Computed values

Compound  Space group  Case  Method  Remark  Result  observed
ordered ScGa<sub>0.5</sub>Al<sub>0.5</sub>  Fm-3m, no. 225  -  r²SCAN+rVV10  -  elastic shear modulus 42 GPa; modulus of elasticity 107 GPa  -
W<sub>8</sub>Pr<sub>4</sub>Si<sub>8</sub>C<sub>3</sub>  P4/mmm, no. 123  (001) slab  r²SCAN  -  surface energy γ 1.63 J m-2  -
CaThNb2O8  C2  -  r²SCAN  -  elastic shear modulus 53 GPa; modulus of elasticity 139 GPa  -
Tl<sub>2</sub>Sb<sub>2</sub>O<sub>9</sub>As<sub>2</sub>  P2<sub>1</sub>/c, no. 14  -  r²SCAN  -  total magnetic moment per atom 0.00 μB/atom  -
AgCuP<sub>4</sub>  P2<sub>1</sub>, no. 4  temperature: 600, bands: hse06, carriers: holes, doping: 19  AMSET without the carriers' screening of phonons (r²SCAN's bands fitted to HSE06's, with spin-orbit coupling)  -  p-type carrier mobility at 600 K computed with AMSET 155 cm2/V·s; hole drift mobility along the second-best axis at T = 600 K from AMSET 173 cm2/V·s; relative contribution of polar optical phonons to hole scattering in the pure crystal at 600 K 64 %; inverse hole lifetime due to polar phonons in the impurity-free crystal at 600 K 12.3 per ps; μ<sub>h</sub> (p = 10¹⁹ cm⁻³, 600 K, AMSET) 92 cm2/V·s; σ (p = 10¹⁹ cm⁻³, 600 K, AMSET) 147 S/cm  -
AlAgSi<sub>2</sub>As<sub>4</sub>  I-4, no. 82  -  r²SCAN  -  mean atomic volume 22.3 Å³ per atom  -
Ru3OsSi4  R3  (10-11) surface  r²SCAN  -  surface energy γ 2.29 J m-2  -
Sn3Te2Se  Pnma  -  Boltzmann equation in r²SCAN+rVV10  -  off-diagonal share of the lattice thermal conductivity at 300 K from r2SCAN Boltzmann transport 13.69 %; ratio of maximum to minimum directional lattice thermal conductivity at 300 K from the Boltzmann transport equation with the r2SCAN functional 2.50; smallest eigenvalue of the κ<sub>L</sub> tensor at 300 K (r2SCAN-BTE) 0.58 W/mK; average phonon linewidth-to-frequency ratio at 300 K from the Boltzmann transport equation with r2SCAN 1.97 %; directionally averaged lattice thermal conductivity κ<sub>L</sub> at 300 K from the r2SCAN phonon BTE 0.97 W/mK  -
SnPrKSe<sub>3</sub>  P3m1, no. 156  (11-20) slab  r²SCAN+rVV10  -  surface energy γ 0.65 J m-2  -
AlGaSe<sub>3</sub>  R3m, no. 160  -  DD-r²SCANH with spin-orbit coupling  -  theoretical band-gap energy 2.50 eV  -
SnCo<sub>2</sub>Fe<sub>6</sub>  R-3, no. 148  -  r²SCAN  -  site magnetic moment (max.) 2.79 μB; magnetisation μ<sub>0M</sub> 2.04 T; magnitude of the spin polarisation of the Fermi-level density of states 27 %; FM stabilisation energy against the most favourable competing order 285 meV per magnetic atom  -
SbOSe  C2/m  -  HSE06  -  theoretical band-gap energy 1.02 eV  -
CH2ClF  P21  (10-1) surface  r²SCAN+rVV10  -  surface energy γ 0.12 J m-2  -
nitrogen oxide trifluoride  P-3m1, no. 164  -  r²SCAN+rVV10  -  mean atomic volume 13.5 Å³ per atom  -
CuPt-ordered In<sub>0.5</sub>Ga<sub>0.5</sub>Sb  -  -  HSEsol  without spin-orbit coupling  theoretical band-gap energy 0.19 eV  In0.5Ga0.5Sb (alloy, F-43m): band gap 0.43 eV
MgWC2  R-3m  -  r²SCAN  -  elastic shear modulus 147 GPa; modulus of elasticity 360 GPa  -
cesium magnesium fluoride  P6<sub>3</sub>/mmc, no. 194  -  HSE06  -  theoretical smallest direct gap 9.07 eV; mass density 4.59 g/cm3; formation energy ΔE<sub>cp</sub> relative to the most competing phases 24 meV atom⁻¹  -
WTe2  P63/mmc  temperature: 300, grain: 50  Boltzmann equation in PET-MAD, on a structure that the potential relaxed and DFT didn't  -  average lattice thermal conductivity at 300 K from the Boltzmann transport equation with a machine-learned potential 4.58 W/mK; average isotopically pure lattice thermal conductivity at 300 K (BTE, machine-learning potential) 4.64 W/mK; mean relative phonon linewidth at 300 K (BTE, machine-learning potential) 4.31 %; MLIP-BTE fraction of phonon thermal conductivity arising from intermode tunneling at 300 K 0.78 %; relative weight of the four-phonon channel in the scattering of phonons that carry heat, from MLIP-based Boltzmann transport at 300 K 12.4 %; phonon mean free path at 50% cumulative lattice thermal conductivity at 300 K (BTE, machine-learning potential) 35.8 nm  -
SnCdAg<sub>4</sub>  Amm2, no. 38  start: r²SCAN  G0W0@r²SCAN  -  hot-electron lifetime at 2 eV (G0W0) 17.2 fs; inelastic mean free path (IMFP) of 2 eV electrons from G₀W₀ 15.4 nm; G0W0 hole lifetime at 2 eV 13.2 fs; G0W0 hole inelastic mean free path at 2 eV 12.2 nm; inelastic mean free path (IMFP) of 5 eV electrons from G₀W₀ 3.7 nm  -
Mo<sub>2</sub>Ge  I4/mcm, no. 140  -  r²SCAN  -  total magnetic moment per atom 0.00 μB/atom  -
Cs<sub>2</sub>Se<sub>2</sub>S  Pmn2<sub>1</sub>, no. 31  (001) slab  r²SCAN  -  surface energy γ 0.15 J m-2  -
NASICON-type NZP  -  -  the Bethe-Salpeter equation (on r²SCAN's bands)  -  BSE binding energy of the lowest singlet exciton 1.393 eV; energy separation from S<sub>1</sub> to the first bright excitonic state 292 meV; offset above S<sub>1</sub> of the lowest singlet exciton that is not optically dark 292 meV; total oscillator strength of the lowest bright exciton 0.12 per nm³; f<sub>osc</sub> (first bright exciton, optimal polarization) 0.4 per nm³; E(S<sub>1</sub>) − E(T<sub>1</sub>) 128.5 meV  -
Co7Si6O12Cl14  P3  -  r²SCAN+U+rVV10  -  mass density 3.01 g/cm3; formation energy ΔE<sub>cp</sub> relative to the most competing phases 27 meV atom⁻¹  -
Zr2OsIrSb2  P-4m2  -  r²SCAN, with independent particles  -  extinction coefficient κ of the film at a wavelength of 365 nm 2.67; n<sub>film</sub>(365 nm) 3.84  -